Nitrogen substituting for carbon (next to 3 Si and 1 Ta) in C2 Si1 Ta1 (R3m, rhombohedral) (1 in 14) was studied in PET-OMAD-S (machine-learned potential), where its energy of substitution equals -1.51 eV.